[r2SCAN] Bi2TlLiK2 (Ibam): theoretical band gap = 0.0 eV
[r2SCAN] Rb(HF)F·H2O (Pc): heat of formation = -1.8 eV atom⁻¹
[r2SCAN] CsRb2LiW2O8 (P-3m1): theoretical band gap = 5.7 eV
[r2SCAN] BeCN2 (I-4m2): ρ_calc = 2.15 g cm⁻³, cohesive energy Ec = 5.79 eV atom⁻¹